Compound & Symmetry & Method & Result \\
\hline
C19H14N2O4 & P-1 & r2SCAN+rVV10 & mean Bader basin volume (C) 9.4 Å³; mean Bader basin volume (H) 5.5 Å³; mean Bader basin volume (O) 15.7 Å³; mean Bader basin volume (N) 14.2 Å³ \\
Na4Pu3SbS8 & R-3m & DFT (r2SCAN) & mean Bader basin volume (Na) 9.5 Å³; mean Bader basin volume (Pu) 20.5 Å³; mean Bader basin volume (Sb) 20.4 Å³; mean Bader basin volume (S) 32.2 Å³ \\
orthorhombic LaRh$_{3}$Sn$_{2}$ & Imma, #74 & DFT (r2SCAN) & mean Bader basin volume (La) 22.9 Å³; mean Bader basin volume (Rh) 20.7 Å³; mean Bader basin volume (Sn) 18.0 Å³ \\
tetragonal Ba$_{2}$CaO$_{6}$W & I4/m, #87 & DFT (r2SCAN) & mean Bader basin volume (Ba) 22.9 Å³; mean Bader basin volume (Ca) 10.9 Å³; mean Bader basin volume (W) 8.4 Å³; mean Bader basin volume (O) 13.8 Å³ \\
triclinic C$_{15}$H$_{9}$Br$_{3}$N$_{2}$O$_{4}$S & P$\bar{1}$, #2 & r2SCAN+rVV10 & mean Bader basin volume (C) 9.7 Å³; mean Bader basin volume (H) 5.0 Å³; mean Bader basin volume (O) 17.3 Å³; mean Bader basin volume (N) 13.1 Å³; mean Bader basin volume (S) 5.5 Å³; mean Bader basin volume (Br) 35.1 Å³ \\
monoclinic Al$_{3}$C$_{3}$Mn$_{4}$Sc$_{2}$ & C2/c, #15 & DFT (r2SCAN) & mean Bader basin volume (Sc) 10.3 Å³; mean Bader basin volume (Mn) 11.7 Å³; mean Bader basin volume (Al) 16.6 Å³; mean Bader basin volume (C) 11.0 Å³ \\
SmRu2P2 & I4/mmm & DFT (r2SCAN) & mean Bader basin volume (Sm) 16.9 Å³; mean Bader basin volume (Ru) 15.9 Å³; mean Bader basin volume (P) 15.6 Å³ \\
triclinic C$_{14}$H$_{26}$AuF$_{6}$N$_{10}$Ni$_{2}$O$_{4}$P & P$\bar{1}$, #2 & r2SCAN+rVV10 & mean Bader basin volume (H) 5.3 Å³; mean Bader basin volume (F) 14.3 Å³ \\
monoclinic Cl$_{5}$CuRbTl & C2/c, #15 & r2SCAN+U+rVV10 & mean Bader basin volume (Rb) 28.1 Å³; mean Bader basin volume (Tl) 18.4 Å³; mean Bader basin volume (Cu) 15.0 Å³; mean Bader basin volume (Cl) 31.8 Å³ \\
Mg8Pt2Ge & Immm & DFT (r2SCAN) & mean Bader basin volume (Mg) 6.9 Å³; mean Bader basin volume (Pt) 52.0 Å³; mean Bader basin volume (Ge) 45.5 Å³ \\
monoclinic Ba$_{3}$Bi$_{6}$Se$_{13}$Sr & P2$_{1}$/m, #11 & r2SCAN+rVV10 & mean Bader basin volume (Ba) 27.1 Å³; mean Bader basin volume (Sr) 19.2 Å³; mean Bader basin volume (Bi) 24.5 Å³; mean Bader basin volume (Se) 34.4 Å³ \\
Ag15ZnIn4 & P4/mmm & DFT (r2SCAN) & mean Bader basin volume (Ag) 18.2 Å³; mean Bader basin volume (Zn) 14.0 Å³; mean Bader basin volume (In) 18.4 Å³ \\
hexagonal AgMg$_{3}$Rh$_{2}$Y$_{3}$ & P$\bar{6}$2m, #189 & DFT (r2SCAN) & mean Bader basin volume (Y) 17.1 Å³; mean Bader basin volume (Mg) 8.1 Å³; mean Bader basin volume (Rh) 38.0 Å³; mean Bader basin volume (Ag) 41.3 Å³ \\
triclinic I$_{5}$Nb & P$\bar{1}$, #2 & r2SCAN+rVV10 & mean Bader basin volume (Nb) 14.3 Å³; mean Bader basin volume (I) 43.3 Å³ \\
monoclinic Ag$_{2}$Pd$_{4}$Pt$_{3}$ & C2/m, #12 & DFT (r2SCAN) & mean Bader basin volume (Pd) 14.7 Å³; mean Bader basin volume (Pt) 17.2 Å³; mean Bader basin volume (Ag) 14.4 Å³ \\
rhombohedral ordered Ba$_{0.6}$Sr$_{0.4}$ & R$\bar{3}$m, #166 & DFT (r2SCAN) & mean Bader basin volume (Ba) 60.3 Å³; mean Bader basin volume (Sr) 69.7 Å³ \\
orthorhombic BaCaCuGe$_{2}$Si & Fmmm, #69 & DFT (r2SCAN) & mean Bader basin volume (Ba) 26.2 Å³; mean Bader basin volume (Ca) 15.6 Å³; mean Bader basin volume (Cu) 20.7 Å³; mean Bader basin volume (Ge) 27.2 Å³; mean Bader basin volume (Si) 25.8 Å³ \\
monoclinic CoPTa & P2$_{1}$/m, #11 & DFT (r2SCAN) & mean Bader basin volume (Ta) 12.6 Å³; mean Bader basin volume (Co) 10.5 Å³; mean Bader basin volume (P) 14.4 Å³ \\
K2PtP2 & Cmcm & r2SCAN+rVV10 & mean Bader basin volume (K) 22.1 Å³; mean Bader basin volume (Pt) 23.7 Å³; mean Bader basin volume (P) 30.4 Å³ \\
trigonal AtFeO$_{6}$Ra & P312, #149 & r2SCAN+U & mean Bader basin volume (Ra) 30.3 Å³; mean Bader basin volume (Fe) 7.8 Å³; mean Bader basin volume (At) 11.6 Å³; mean Bader basin volume (O) 16.5 Å³ \\
cubic NiPdSc$_{4}$ & F$\bar{4}$3m, #216 & DFT (r2SCAN) & mean Bader basin volume (Sc) 13.7 Å³; mean Bader basin volume (Ni) 28.0 Å³; mean Bader basin volume (Pd) 28.8 Å³ \\
orthorhombic CoFe$_{2}$V$_{2}$ & Cmcm, #63 & DFT (r2SCAN) & mean Bader basin volume (V) 10.2 Å³; mean Bader basin volume (Fe) 13.1 Å³; mean Bader basin volume (Co) 13.6 Å³ \\
orthorhombic B$_{7}$BrCo$_{3}$O$_{13}$ & F222, #22 & r2SCAN+U & mean Bader basin volume (Co) 10.7 Å³; mean Bader basin volume (B) 1.2 Å³; mean Bader basin volume (O) 11.5 Å³; mean Bader basin volume (Br) 31.0 Å³ \\
rhombohedral AlCr$_{2}$S$_{6}$V & R3, #146 & DFT (r2SCAN) & mean Bader basin volume (Al) 4.6 Å³; mean Bader basin volume (Cr) 9.8 Å³; mean Bader basin volume (V) 9.6 Å³; mean Bader basin volume (S) 23.1 Å³ \\